Simulation summary

compound  symmetry  functional  near-Fermi-level density of states (DOS, window half-width ≈ 0.4 eV) [states/eV per atom]
Pt2Si3  P63/mmc  optB88-vdW  0.292